First-principles data

At the rev-vdW-DF2 level, a (11$\bar{2}$0)-oriented film of calcium gold arsenide CaAuAs (about 11 Å thick (on the ordered crystal's own axes), with Bi for the outermost As) (remark: doubtful) shows a work function Φ of 3.85 eV.

According to vdW-DF3-opt2, the (001) face of F$_{8}$SiSr$_{2}$ (space group C2/m, monoclinic) (8.7 Å film) (remark: doubtful: it includes the strain energy of another functional's geometry) has a surface energy γ of 0.63 J m⁻².